(11-20) rhombohedral InBP2 surface in R3m, No. 160, 5.4 Å thick film
functional: DFT-PBE
ionization energy: 4.24 eV

thortveitite (Sc2Si2O7) in C2/m, (110) surface, 15.4 Å film
functional: DFT-PBEsol
remark: doubtful: it includes the strain energy of another functional's geometry
specific surface energy: 1.10 J/m^2

PtNiGeSi in P21/m, (010) surface, 7.1 Å film
functional: DFT (LDA)
work function: 4.87 eV

(11-20) hexagonal TiCu surface in P-6m2, No. 187, 8.1 Å thick film
functional: BLYP
work function: 2.47 eV

KI in Pm-3m, (110) surface, 12.3 Å film
functional: DFT-PBE
ionization energy: 5.04 eV
expt.: KI (Fm-3m): ionisation energy 7.19 eV (photoelectric threshold)

(010) orthorhombic TaVH surface in Fdd2, No. 43, 4.5 Å thick film
functional: DFT (LDA)
electronic DOS in a window of about ±0.2 eV centered on the Fermi energy: 0.775 states/eV per atom

tetragonal Ge5Si in I-4m2, No. 119, aluminum at the silicon position, 1/5 substitution
functional: GFN1-xTB (tight binding)
calculated occupied-unoccupied gap: 0.000 eV

Si2N2O, film, in (110) orientation,, thickness of about 14 Å, with substitution of the outermost N by Sb
functional: HSE06@PBE
calculated minimum direct band gap: 2.503 eV

monoclinic InTaS2Se2 in Pm, No. 6
functional: DFT-HSE06
calculated minimum direct band gap: 0.763 eV

rhombohedral Ca2Pd3Ge in R-3m, No. 166
functional: optB86b-vdW
electronic DOS in a window of about ±0.4 eV centered on the Fermi energy: 0.370 states/eV per atom

orthorhombic SnGe4Si in Imm2, No. 44
functional: DFT-PBEsol
enthalpy of formation: 0.06 eV/atom

(001) wolframite-type MgWO4 surface, 4.9 Å thick film
functional: DFT-PBEsol
average nearest-neighbor distance: 1.811 Å
separation of the film's two opposite outermost atomic planes: 4.198 Å
minimum nearest-neighbour distance: 1.777 Å